Simulation summary

- hydrogenated amorphous carbon (a-C:H) with 36% H (modelled as C96H54), reaction C=C + HCl → C(Cl)-CH of one molecule with one C=C bond, at one 1.32 Å bond picked as typical, with the attacked C bonded to 3 C, and the double bond's other C to 1 H and 2 C at angles of 117° and 122° to the bond, with the molecule beside it, before it reacts: r2SCAN+rVV10 (remark: the glass is a bond-switching model) distance from the attacked C to the double bond's other C 1.32 Å, distance of the molecule's chlorine atom from the attacked carbon atom 2.93 Å, interatomic distance between the reacting molecule's Cl and the migrating H 1.31 Å, distance from the double bond's other C to the transferred H 4.91 Å